First-principles data

Formula & Space group & System & Functional & Density of states within about 0.2 eV of the Fermi energy [states/eV per atom] \\
\hline
AuAlGa & F-43m & (110) surface, 10.6 Å film & PBEsol+D3(BJ) & 0.340 \\